Simulation summary

formula & symmetry & system & functional & strain energy E$_{s}$ [meV/atom] & shearing stress [GPa] \\
\hline
RuPtNi$_{2}$Al$_{8}$ & C2 & [010]–[100] shear strain: +2.25% & PET-OMAD-S (machine-learned potential) & 1.249 & 1.183 \\